Calculated properties

Crystal; Space group; System; Method; Remark; Result
ilmenite-type lithium metaarsenate; -; germanium incorporated on the arsenic sublattice, 1 in 8; LDA; -; "net magnetic moment of the simulation cell (spin only) 0.998 μ_B; largest local magnetic moment (spin contribution) 0.079 μ_B"
NbO5V; No. 1; neutral vacancy on the oxygen sublattice (next to 2 Nb and 1 V), 28-atom cell; revPBE; -; "net magnetic moment of the simulation cell (spin only) 2 μ_B; largest local magnetic moment (spin contribution) 0.896 μ_B"
ordered Cd0.2Zn0.8S; No. 8; neutral vacancy on the zinc sublattice (site 4 of 4), 30-atom cell; rSCAN; doubtful: the moment doesn't fit the electron count, so bands are partly filled on this k-mesh; "net magnetic moment of the simulation cell (spin only) 1.629 μ_B; largest local magnetic moment (spin contribution) 0.213 μ_B"
Co4Pd3; C2/m; Cu substituting for Pd (site 2 of 2), 6.67% Cu; PBEsol; -; "net magnetic moment of the simulation cell (spin only) 39.58 μ_B; largest local magnetic moment (spin contribution) 1.848 μ_B"
Ba3HfO9Zr2; No. 164; indium incorporated on the barium sublattice (site 2 of 2), 1 in 6; revPBE; doubtful: the moment doesn't fit the electron count, so bands are partly filled on this k-mesh; "net magnetic moment of the simulation cell (spin only) 0.875 μ_B; largest local magnetic moment (spin contribution) 0.471 μ_B"
cubic trisilicon tetranitride; -; carbon incorporated on the nitrogen sublattice, 3.12% C; rSCAN; -; "net magnetic moment of the simulation cell (spin only) 1 μ_B; largest local magnetic moment (spin contribution) 0.277 μ_B"
ordered Ta0.5Nb0.5Co2; No. 216; neutral vacancy on the tantalum sublattice, 24-atom cell; PBEsol; doubtful; net magnetic moment of the simulation cell (spin only) 2.621 μ_B
ScAlN2; P4/mmm; neutral Sc vacancy, 64-atom cell; r2SCAN+rVV10; doubtful; net magnetic moment of the simulation cell (spin only) 0.992 μ_B
BaSrF2Cl2; Imma; Se substituting for Cl (9-fold site), 1 in 8; PBE+D3; -; "net magnetic moment of the simulation cell (spin only) 1 μ_B; largest local magnetic moment (spin contribution) 0.914 μ_B"
Cu3O12Sn4Sr; No. 204; iron incorporated on the copper sublattice, 1 in 6; PBE; -; "net magnetic moment of the simulation cell (spin only) 9.074 μ_B; largest local magnetic moment (spin contribution) 3.504 μ_B"
AlGa2LuO6; No. 146; magnesium incorporated on the aluminum sublattice, 1 in 4; LDA+U; -; "net magnetic moment of the simulation cell (spin only) 0.998 μ_B; largest local magnetic moment (spin contribution) 0.068 μ_B"
ordered Ta1.5Nb0.5O5; No. 38; neutral vacancy on the tantalum sublattice (site 1 of 3), 28-atom cell; PW91; -; "net magnetic moment of the simulation cell (spin only) 5.001 μ_B; largest local magnetic moment (spin contribution) 0.819 μ_B"